Calculated properties

[hybrid DFT (HSE06)] O vacancy with added N near the amorphous Al₂O₃/amorphous InGa₃Zn₂O₈ interface, 4.9 Å deep in a-InGa₃Zn₂O₈, measured from interface 1 (remark: one site in one model; a lower structure may be missing; includes a wider rearrangement of the stack; not checked against measurements): passivation energy with respect to molecular N₂ for EF at midgap of amorphous InGa₃Zn₂O₈ (exothermic < 0) = 2.38 eV, passivation reaction energy with NH₃ as source and 3/2 H₂ as by-product, EF at mid-gap of amorphous InGa₃Zn₂O₈ (negative if exothermic) = 3.49 eV
[DFT (r2SCAN)] O vacancy with added N near the amorphous Al₂O₃/amorphous In₃GaZn₂O₈ interface, 0.4 Å deep in a-Al₂O₃, measured from interface 2 (remark: one site in one model; a nearby site is lower; a lower state of another sort isn't counted; includes a wider rearrangement of the stack; a lower structure may be missing; not checked against measurements): passivation energy with respect to molecular N₂ for EF at midgap of amorphous In₃GaZn₂O₈ (exothermic < 0) = 1.95 eV, passivation reaction energy with NH₃ as source and 3/2 H₂ as by-product, EF at mid-gap of amorphous In₃GaZn₂O₈ (negative if exothermic) = 2.94 eV